Simulation summary

Crystal  Case  Functional  Shortest Pd–C bond length (central atom to ligand) [Å]  Maximum centre-to-ligand Pd–C distance [Å]  MeCp-Pd-allyl angle [degrees]
gaseous Pd(MeCp)(allyl)⁺  doublet, cation of: (allyl)(methylcyclopentadienyl)palladium  ωB97X-D3(BJ)  2.136  2.313  171